Simulation summary

1. K2Cu9CdV6O26 [Pm]: r²SCAN+U (remark: not an altermagnet) current spin polarization along the optimal direction 0.00 %, largest altermagnetic band splitting 0.00 eV, mean altermagnetic spin-splitting energy ⟨ΔE⟩ 0.000 eV
2. Fe8O9 [P1]: r²SCAN+U shear modulus 55 GPa, E-modulus 147 GPa